| formula | space group | system | theory | calculated energy gap [eV] |
|---|---|---|---|---|
| Cd4HgS2Te3 | R3m | with the lattice vectors of HgZn4S2Te3 | DFT-PBEsol | 0.00 |
| Ag2Mn2NiO6 | R3 | - | B1WC | 2.58 |
| Cl2NbSe2 | - | two-dimensional crystal, uniaxially strained in-plane by +2%, normal to a shortest lattice vector, remaining dimensions unchanged | DFT (r2SCAN) | 1.34 |
| RbSc2Se4Tl | P-6m2 | with the lattice vectors of RbY2TlSe4 | HSE12s | 2.09 |